Computed values

Calculations on monoclinic Mg3GaSn2 [C2/c] with DFT (r2SCAN) yield a spectral width of the indefinite-permittivity range of 0.00 eV and an average interband dielectric loss factor ε″ over the 800–2500 nm band of 55.